Calculated properties

At the r²SCAN level, Al3IrTa2 [#194] shows a magnetic moment of 0.00 μ_B/atom.
At the r²SCAN level, Cr4YC4 [#137] shows an E_form of 0.15 eV atom⁻¹.
At the r²SCAN level, Ru2Eu3H10 [#115] shows an E_form of -0.43 eV atom⁻¹.
At the r²SCAN level, He_i in AlGaMgO4 [#74] shows a binding energy of a single interstitial He atom of -1.67 eV, a V(host + one He atom) − V(host) of 3.2 Å³ and a change in total magnetic moment of the cell on adding one He atom of 0.00 Bohr magnetons.
At the r²SCAN level, Cs3Pt6Ge4Si2 [Fmmm] shows an E_form of -0.53 eV atom⁻¹.
At the OFR2 level, RhPtSb2 [P-3m1] shows a magnetic moment of 0.00 μ_B/atom.
According to r²SCAN, the (0001) surface of Sr3PbGa2Ta2O12 [R-3] has a surface energy σ of 1.39 J/m^2.
At the r2SCAN+rVV10 level, Li3Na3Sb2 [#164] shows a K0 of 26 GPa.
At the r²SCAN level, Ni12Sc2P7 [#174] shows a rigidity modulus of 74 GPa and an elastic modulus (E) of 197 GPa.
At the r²SCAN level, Pt6Zr3ScY6 [#149] shows an atomic volume of 22.2 Å³ per atom.
According to r2SCAN+rVV10, CsCd2F5·2H2O [#71] has an exfoliation energy (E_exf) of 112.1 meV Å⁻².
At the r²SCAN level, TiSi2O6 [C2] shows a mass density of 2.59 g/cc, an E_hull (compound itself excluded from the hull) of 52 meV atom⁻¹ and an E_coh per atom of 6.50 eV atom⁻¹.